First-principles data

HISS run on C vacancy near the interface of SiO2 on 4H-SiC(11-20), 2.2 Å inside the 4H-SiC as measured from interface 2, site with 4 bonds to Si (remark: one site in one model; shallow levels aren't counted; the defect moves or rebonds away from this site) finished: most stable defect charge state at the valence-band edge of 4H-SiC = 2 e, lowest-formation-energy charge state at the 4H-SiC conduction band minimum = 0.00 e